DFT results

| Formula | Symmetry | System | Functional | Remark | Result |
|---|---|---|---|---|---|
| Heusler Pd2HfAl | No. 225 | - | r²SCAN, harmonic | - | lowest Γ-point optical phonon frequency (r2SCAN, negative if imaginary) 74 cm^-1; highest Γ-point phonon frequency without LO-TO splitting (r2SCAN) 238 cm^-1; lowest cell-doubling phonon frequency (r2SCAN, negative if imaginary) 36 cm^-1; phonon ω_min (r2SCAN, negative if imaginary, else 0) 0 cm^-1; highest frequency in the r²SCAN phonon dispersion 266 cm^-1; average phonon frequency (r2SCAN) 134 cm^-1 |
| SrPd3O4 (100) | No. 223 | - | r2SCAN | - | surface energy γ 1.62 J m-2 |
| ordered TaGa1.5Al1.5 | No. 115 | - | r2SCAN | - | D_calc 8.69 g cm⁻³; E_compound − E_competing phases -1 meV/atom; cohesive energy (E_coh) 4.72 eV per atom; DOS(EF) 0.13 per eV per atom |
| MgRh6SiAs3 | No. 187 | H(i) center | r2SCAN | - | binding energy of a single interstitial H atom -0.52 eV; relaxation volume of one H interstitial 2.7 Å3; change in the cell's net magnetic moment due to a single hydrogen interstitial 0.00 μB |
| Er2FeCo2 | Cmce | - | r2SCAN | - | G 28 GPa; Young's modulus of elasticity 77 GPa |
| La16Ga16O47Se | No. 5 | - | HSE06 | - | magnetic moment 0.00 μ_B/atom |
| Cu2SiTe3 | No. 9 | - | r²SCAN+rVV10 | - | magnetic moment 0.00 μ_B/atom |
| La5Pb4 (010) | No. 62 | - | r2SCAN | - | surface energy γ 0.79 J m-2 |
| YCo(CN)6 | No. 194 | Cu(i) center | r2SCAN | - | binding energy of a single interstitial Cu atom -1.79 eV; relaxation volume of one Cu interstitial 14.9 Å3; change in the cell's net magnetic moment due to a single copper interstitial 1 μB |
| CaIn2P2 | P63/mmc | - | r2SCAN | - | high-frequency dielectric constant ε∞ (r2SCAN) 10.13 |
| GeS3 | No. 11 | - | r²SCAN+rVV10 | - | magnetic moment 0.00 μ_B/atom |
| In6MoO12 | R-3 | - | r2SCAN | without LO-TO splitting | top zone-centre optical mode 783 cm^-1 |
| Zr3AsTe3 | P21/m | (001) surface | PBEsol | - | surface energy γ 0.32 J m-2 |
| Bi2O2Te | No. 139 | Zn(Bi) center | a hydrogen-like model (on r²SCAN's band mass) | a hydrogen-like estimate | acceptor CTL w.r.t. VBM 0.00 eV; deepest defect transition level, from the nearer of the VBM and CBM 0.00 eV |
| Ca3Ag3Ga8 | Immm | (001) surface | r2SCAN | - | surface energy γ 0.96 J m-2 |
| Pd5Se8 | No. 216 | - | r²SCAN+rVV10 | - | E_f -0.29 eV per atom |